crystal, symmetry, system, theory, calculated bandgap [eV]
Ca2CuAu, "Cmmm, orthorhombic", -, HSEsol, 0.0
(11-20) Ta3Ru4Al surface, "R-3m, rhombohedral", 4.4 Å slab, DFT (PBEsol), 0.0